Calculated properties

r2SCAN-L run on MgGeP2O8 [C2/m, No. 12], uniaxially strained by +2% along [001] finished: energy relative to the unstrained cell = 1.149 meV/atom, uniaxial stress, positive in tension = 2.227 GPa
MS1 run on Sc3VO4Cl4 [Fmm2, No. 42] finished: magnetic moment = 0.17 μB per atom
PBEsol run on RbKSc2S4 [P-6m2, No. 187] finished: electron effective mass = 0.65 electron masses
LDA run on SrCaCdI6 [P312, No. 149] finished: hole mass (harmonic mean over directions) = 0.590 m_e, shear modulus (Hill average) = 6.87 GPa, Young's modulus (Hill average) = 17.91 GPa, highest zone-centre vibration of the computed cell = 187.7 cm⁻¹, energy of mixing from Ca2CdI6 and Sr2CdI6 in the P-31m structure = 1.308 meV/atom, Poisson's ratio (Hill average) = 0.303